Q: What does r²SCAN+rVV10 with HSE06 band edges give for CuI (100) (F-43m) deposited on MgSiAs2 (001) (I-42d), coincidence cell 2 (remark: not checked against measurements)?
A: The hole barrier from CuI into MgSiAs2 is 0.57 eV and the electron barrier from MgSiAs2 into CuI is 1.37 eV.

Q: What does r²SCAN+rVV10 with HSE06 band edges give for Ga2O3 (10-11) (R-3c) deposited on YAlO3 (110) (Pnma)?
A: The hole barrier from Ga2O3 into YAlO3 is -0.32 eV and the electron barrier from YAlO3 into Ga2O3 is -3.04 eV.

Q: What does DFT-HSE06 give for CuGaS2 (103) (I-42d) deposited on CuBSe2 (103) (I-42d) (remark: not checked against measurements)?
A: The hole barrier from CuGaS2 into CuBSe2 is -0.52 eV and the electron barrier from CuBSe2 into CuGaS2 is -0.67 eV.

Task: estimate the r²SCAN+rVV10 with HSE06 band edges result for YCuS2 (100) (Pnma) deposited on AgAlTe2 (103) (I-42d).
Answer: hole barrier from YCuS2 into AgAlTe2 -0.90 eV and electron barrier from AgAlTe2 into YCuS2 -0.22 eV

Q: What does r²SCAN+rVV10 with HSE06 band edges give for Pb2O3 (10-1) (P21/c) deposited on Na2Se (110) (Fm-3m)?
A: The hole barrier from Pb2O3 into Na2Se is -0.29 eV and the electron barrier from Na2Se into Pb2O3 is -1.25 eV.

Q: What does r²SCAN+rVV10 with HSE06 band edges give for SrBiO3 (10-1) (P21/c) deposited on AlSb (110) (F-43m)?
A: The hole barrier from SrBiO3 into AlSb is -0.98 eV and the electron barrier from AlSb into SrBiO3 is -1.45 eV.

Task: estimate the r²SCAN+rVV10 with HSE06 band edges result for LaRhO3 (100) (Pnma) deposited on HfGeTe4 (010) (Cmc21).
Answer: hole barrier from LaRhO3 into HfGeTe4 -1.05 eV and electron barrier from HfGeTe4 into LaRhO3 0.44 eV

Task: estimate the r²SCAN+rVV10 with dielectric-dependent hybrid r²SCAN band edges result for ZnTe (110) (F-43m) deposited on InGaSb2 (100) (P-4m2) [zincblende (110)], coincidence cell 2 (remark: not checked against measurements).
Answer: hole barrier from ZnTe into InGaSb2 -0.97 eV and electron barrier from InGaSb2 into ZnTe 1.27 eV

Task: estimate the r²SCAN+rVV10 with HSE06 band edges result for LuTaO4 (11-1) (P2/c) deposited on SrTe (100) (Fm-3m).
Answer: hole barrier from LuTaO4 into SrTe -3.38 eV and electron barrier from SrTe into LuTaO4 0.13 eV

Q: What does r²SCAN+rVV10 with HSE06 band edges give for Ag2ZnSnS4 (001) (I-42m) deposited on K2Pt (110) (Fm-3m)?
A: The hole barrier from Ag2ZnSnS4 into K2Pt is -0.76 eV and the electron barrier from K2Pt into Ag2ZnSnS4 is -1.26 eV.

Q: What does r²SCAN+rVV10 with dielectric-dependent hybrid r²SCAN band edges give for I-42d MgGeP2(110) on P-4m2 Si3Ge(112) [diamond structure (110)] (remark: not checked against measurements)?
A: The hole barrier from MgGeP2 into Si3Ge is -1.09 eV and the electron barrier from Si3Ge into MgGeP2 is 0.37 eV.

Q: What does r²SCAN+rVV10 with HSE06 band edges give for ZnAl2Te4 (100) (I-4) deposited on ZnSe (110) (F-43m)?
A: The hole barrier from ZnAl2Te4 into ZnSe is -0.04 eV and the electron barrier from ZnSe into ZnAl2Te4 is -0.19 eV.

Task: estimate the r²SCAN+rVV10 with HSE06 band edges result for La2SiO5 (10-1) (P21/c) deposited on CuBSe2 (110) (I-42d).
Answer: hole barrier from La2SiO5 into CuBSe2 -2.58 eV and electron barrier from CuBSe2 into La2SiO5 1.32 eV

Q: What does r²SCAN+rVV10 with HSE06 band edges give for TiPtGe (110) (F-43m) deposited on MgTe2O5 (001) (Pbcn)?
A: The hole barrier from TiPtGe into MgTe2O5 is 1.07 eV and the electron barrier from MgTe2O5 into TiPtGe is -0.70 eV.

Q: What does r²SCAN+rVV10 with HSE06 band edges give for I-43d Bi4Ge3O12(100) on Fd-3m MgIn2S4(100)?
A: The hole barrier from Bi4Ge3O12 into MgIn2S4 is -0.48 eV.

Q: What does r²SCAN+rVV10 with HSE06 band edges give for Fm-3m Cs2TeBr6(111) on I4/mmm Bi2O2Se(101)?
A: The hole barrier from Cs2TeBr6 into Bi2O2Se is -1.38 eV.